{"compound": "CF on Ir(111)", "method": "rev-vdW-DF2", "shortest C–Ir bond length between adsorbate and surface [Å]": 2.01, "carbon–fluorine bond length in the adsorbate [Å]": 1.33}